AuCoS2 (P63/mmc, no. 194), Rh on the Co site, sublattice concentration 1/8 by DFT (r2SCAN) => substitution energy -0.07 eV